Simulation summary

When a single ruthenium atom on the (0001) face of rhenium is calculated with r2SCAN+rVV10, the d(ad–Re), shortest, most stable site is 2.41 angstrom, the perpendicular height over the clean surface's highest atom, in the most favorable site is 1.84 angstrom, the Bader charge at the preferred adsorption site is -0.32 e, the absolute value of the Hirshfeld-projected spin moment on the adatom, most stable site is 0.00 μB and the hcp versus fcc hollow energy difference, hcp minus fcc is -0.455 eV.